rev-vdW-DF2 gives the H-transfer step from adsorbed CoH(PF3) to the Co(0001) surface, CoH(PF3)* → Co(PF3)* + H* a d_TS(Co-H), breaking bond of 2.02 Å, a modulus of the imaginary harmonic frequency of the transition structure on a rigid slab of 381 cm⁻¹, a transition-state net Bader charge of the adsorbate of -0.20 e and a ΔZPE‡ (forward) of -0.03 eV. r²SCAN+rVV10 gives the reaction O-SiH(NMe2)2* + OH → O-Si(NMe2)2(OH)* + H (ligand's substitution by a radical; following O-H* + SiH(NMe2)3 → O-SiH(NMe2)2* + HNMe2; the grafted Si is bonded to one O of the surface) on silanol-terminated SiO2(101) in the α-cristobalite structure, α_OH = 4.9 OH/nm² (single silanols only) (periodic surface cell, 1.63 nm²) (remark: not checked against measurements; a higher saddle may lie on the way; depends on whether the radical takes a hydrogen bond; the surface has already gained unpaired spins) an activation barrier from the adsorbed state of 0.02 eV. r²SCAN+rVV10//rev-vdW-DF2 predicts that the reaction SiCl2F* → SiCl2* + F* on Ru/Si-terminated CsCl-type RuSi(110) (remark: the same calculation in rev-vdW-DF2 missed its lab check) has a reaction barrier measured from the adsorbed reactant of 1.24 eV. r²SCAN + spin-orbit coupling gives Hf2SnC MAX phase [P63/mmc] (r2SCAN structure) an a-axis ρ₀λ figure of merit in the constant-mean-free-path approximation of 11.9 ×10⁻¹⁶ Ω m², a ρ₀λ product along c (constant mean free path approximation) of 24.2 ×10⁻¹⁶ Ω m² and a constant-mean-free-path ρλ (harmonic mean over the three principal axes) of 14.3 ×10⁻¹⁶ Ω m². r²SCAN + transition-state theory gives H interstitial in an amorphous In-Ga mixed oxide (In:Ga = 2:1 by moles of metal) (independent structural model 6 with 180 atoms) (remark: a learned potential made the glass; not checked against measurements) a H/D diffusivity ratio, D_H/D_D, at 100 °C of 3.5, a H/D diffusivity ratio, D_H/D_D, at 200 °C of 2.5, a H/D diffusivity ratio, D_H/D_D, at 300 °C of 2.1 and a H/D diffusivity ratio, D_H/D_D, at 400 °C of 1.8. r²SCAN+rVV10//rev-vdW-DF2 gives the dissociation of adsorbed SiF into adsorbed F and Si on Si-terminated tetragonal MoSi2(112) (remark: not checked against measurements; the surface itself rearranges) a reaction energy with each species adsorbed separately of -0.60 eV. rev-vdW-DF2//r²SCAN+rVV10 gives the reaction Mo(cht)(CO)3 → Mo(cht)(CO)2* + CO (Mo(cht)(CO)3 = tricarbonyl(cycloheptatriene)molybdenum) at a full inhibitor layer of acetylacetone (enol) (bound by Hacac + NH2* → C5H7O2* + NH3; 3.4 per nm²), less one molecule per cell, on amorphous Si3N4 with 4.3 NH2 and 4.3 NH per nm² (1.16 nm² cell) (remark: not checked against measurements; from a constrained structure, not a true saddle; its edge-sharing tetrahedra may be unusually reactive; one patch of a glass that a learned potential made; the slab has a lower form) a ΔE‡ relative to the separated reactants of 2.46 eV, an E_a from the adsorbed state of 3.16 eV and a shift of the transition-state energy by the inhibitor, inhibited less uninhibited surface, each at its best site of 1.73 eV. rev-vdW-DF2 gives acac* + N2H4* → Hacac* + NH2NH* on Mo(111) (Hacac: acetylacetone (enol), acac: acetylacetonate) (remark: this method missed its lab check) a barrier height from the separately adsorbed reactants of 0.62 eV. PBEsol predicts that monoclinic (P21/c) ZrO2 with Ga on 12.5% of the cation sites and compensating vacancies on 3.12% of the O sites (clamped to the polar phase's (111) plane at +2% biaxial strain, in its own lowest orientation, one quasi-random Zr28Ga4O62 cell) (remark: not checked against measurements) has a smallest of the three pseudocubic lattice parameters of 4.937 Å, an intermediate pseudocubic lattice constant of 5.145 Å and a largest of the three pseudocubic cell lengths of 5.304 Å. PBEsol predicts that wurtzite AlN alloyed with Ca and Ti at 4.17% and 4.17% of the cation sites, respectively (fully relaxed, single Al44Ca2Ti2N48 SQS) (remark: not checked against measurements) has an a-axis lattice parameter of 3.150 Å and a lattice constant c of 5.004 Å. r2SCAN predicts that a Ga atom (bonded to 5 O at 1.80 to 2.34 Å) in amorphous In-Ga oxide (In:Ga = 1:2) (defect-free, quenched sample 2) (remark: such values missed their lab check; a learned potential made the glass; the sign means little, as η is near 1) has a gallium-71 quadrupolar coupling C_Q of -23.8 MHz and a quadrupolar asymmetry parameter η_Q of 0.99. ωB97M-V/C-PCM//B3LYP-D4 predicts that the aqueous cleavage of the Si-O bond of Si(C3H7)(OH)2-OSiH3 (a cluster model of a low-k film or a silane's monolayer) by water (3 further explicit waters, in pure water, associative path) (remark: this method missed its lab check; the change with temperature is unreliable) has a log10(k_Eyring/s⁻¹) per bond at 80 °C in pure water of -7.7 and a log10(k_Eyring/s⁻¹) per bond at 160 °C in pure water of -5.8. ωB97M-V/SMD//B3LYP-D4 gives the aqueous cleavage of the Zr-O bond of ZrF3-OZr(OH)3 (a cluster model of ZrO2) by OH⁻ (3 further explicit waters, etchant at 1 mol/L, hydrolysis) (remark: this method missed its lab check; the change with temperature is unreliable; the metal has fewer neighbors than in many solids, so may react far more easily than its film; the metal may hold too few waters; ωB97M-V's barriers on metals are below measured ones; forms with a further bridge, which can be much lower, were left out) an activation free energy at 80 °C (largest rise from the reactants or any earlier minimum) of 63.3 kJ mol⁻¹ and a log10 of the per-bond transition state theory rate in s⁻¹ at 80 °C in 1 M etchant of 3.5. RPBE//rev-vdW-DF2 predicts that decomposition of adsorbed CCHCHC(CH)CHC to adsorbed CCHCHCCHC and adsorbed CH on the Ru(0001) surface has a reaction barrier measured from the adsorbed reactant of 0.42 eV. rev-vdW-DF2 gives F2 on NH-terminated TiN(111), with 1 ML NH in the next-layer N sites (coverage 1.08 per nm², reacted: split into 2 × F (on Ti), 1 F-F bond opened) (remark: not checked against measurements; an idealized termination) a reaction energy for chemisorption from the gas, with reaction at the surface (negative = exothermic) of -6.62 eV. HSE06 on r²SCAN geometries gives C-doped InP (F-43m, 6.25% of P sites substituted, 1.2×10²¹ cm⁻³) (without spin-orbit coupling, r2SCAN+rVV10 cell size and shape kept as before doping, periodically spaced neutral dopants) (remark: not checked against measurements) a number of mobile holes per impurity atom of 1 and a theoretical host bandgap before doping of 1.393 eV.